When atomic oxygen adsorbed on the Mo(110) surface with 1.7 preadsorbed acetylacetonate ligands per nm² (1.75 nm² cell, acac: acetylacetonate) is calculated with rev-vdW-DF2 (remark: the search may have missed a lower arrangement of the layer), the shortest O–Mo bond length between adsorbate and surface is 2.05 angstrom.